Calculated properties

According to r2SCAN+U, orthorhombic CsMnPO3F3 in C2221, #20 has an effective mass of holes in the c direction of 32 m₀ and a hole effective mass along [010] of 35 m₀.
At the DFT (r2SCAN) level, HfCo4Cu in F-43m shows a mean Hf Bader volume of 12.9 Å3, a mean Co Bader volume of 12.4 Å3 and a mean Cu Bader volume of 13.1 Å3.
At the DFT (r2SCAN) level, hexagonal Mg2PtSi in P63/mmc, #194 shows a ΔE_f of -0.7 eV/atom.
At the r2SCAN + SOC level, orthorhombic Ti7Sn3O20 in Cmmm, #65 shows a r2SCAN band gap with spin-orbit coupling of 2.11 eV.
According to DFT (r2SCAN), orthorhombic TlBa2Cu2CmO7 in Pmm2, #25 has a ΔE_f of -2.0 eV/atom.
According to DFT (r2SCAN), the 121Sb Mössbauer resonance in monoclinic LiSb3O8 in P21/c, #14 has an average isomer shift relative to InSb of 8.19 mm/s.
According to DFT (r2SCAN), YSc2Ga6 in P6/mmm has an electron occupation of the 4p subshell per gallium atom of 2.3 and a barycentre of the filled part of the Ga 4p band referenced to the Fermi energy of -3.47 eV.
According to DFT (r2SCAN), monoclinic CuInZrS3 in P21/m, #11 has a shear elastic modulus of 23.1 GPa, an elastic modulus of 58.2 GPa, a Poisson's ratio (μ) of 0.26, a density of 4.58 g/cc, a bulk modulus B of 38.3 GPa and a universal elastic anisotropy index of 1.1.
At the DFT (r2SCAN) level, monoclinic IrO(PO4) in C2/c, #15 shows a DOS at E_F of 0.24 per eV per atom.
According to DFT (r2SCAN), BaRhO3 in R-3m has a plasma frequency ω_p of 1.00 eV, a √⟨v_F²⟩ of 1.47 ×10⁵ m/s, an interconnect figure of merit ρλ of 82.7 ×10⁻¹⁶ Ω m², an ω_p,min of 0.72 eV, a ħω_p (max) of 1.41 eV and a ρλ product along the best axis of 50.7 ×10⁻¹⁶ Ω m².
According to r2SCAN+rVV10 shifted to the HSE06 gap, monoclinic Rb3CeU2Se6 in C2/m, #12 has a computed optical absorption onset relative to E_g of 0.00 eV, an optical absorption edge at 10 μm⁻¹ (direct transitions only) of 1.29 eV, an absorption coefficient at 589 nm from direct transitions of 9.4 per μm and a photovoltaic efficiency limit of a 0.5 μm film from direct optical transitions of 31.4 %.
According to DFT (r2SCAN), monoclinic Al2(AsO4)(OH)3 in C2/m, #12 has an electron effective mass for density of states calculations of 0.52 m₀, a 300 K effective density of conduction-band states N_C of 9.5e+18 cm^-3, an E_CB2 − E_CB1 of 1.31 eV, a hole effective mass m_p* of 3.5 m₀, a DOS effective mass m*_DOS (holes) of 5.5 m₀ and an effective valence band density of states (300 K) of 3.3e+20 cm^-3.